{"formula": "HfTi₅N₆", "sg": "P6̄m2", "xc": "MACE-MPA-0 (machine-learned potential)", "remark": "without LO-TO splitting", "highest phonon wavenumber at q = 0 (without LO–TO splitting) [cm⁻¹]": 652}
{"formula": "In₂ScAlN₄", "sg": "Cm", "xc": "PET-MAD-S 1.6 (machine-learned potential)", "remark": "without LO-TO splitting", "highest phonon wavenumber at q = 0 (without LO–TO splitting) [cm⁻¹]": 664}
{"formula": "C15 HfV2", "sg": "Fd-3m", "xc": "revPBE", "remark": "without LO-TO splitting", "highest phonon wavenumber at q = 0 (without LO–TO splitting) [cm⁻¹]": 255}
{"formula": "Li₂ZnSnS₄", "sg": "I4̄", "xc": "SevenNet-0 (machine-learned potential)", "remark": "without LO-TO splitting", "highest phonon wavenumber at q = 0 (without LO–TO splitting) [cm⁻¹]": 320}